| formula | space group | theory | threshold energy for direct absorption of 1 per micrometer [eV] | computed absorption onset energy minus bandgap [eV] | threshold energy for direct absorption of 10 per micrometer [eV] | direct absorption coefficient at 589 nm [per μm] | maximum theoretical PV efficiency for a 0.5-micrometer-thick absorber (direct absorption only) [%] |
|---|---|---|---|---|---|---|---|
| FeO₈P₂Sb | P2₁/m | r2SCAN+U+rVV10 shifted to the HSE06 gap | 2.95 | 0.02 | 3.41 | 0.00 | 5.1 |
| C₁₄H₂₆CoO₂₀S₂ | P1̄ | r2SCAN+U+rVV10 shifted to the HSE06 gap | 3.87 | 0.28 | 4.22 | 0.00 | 0.1 |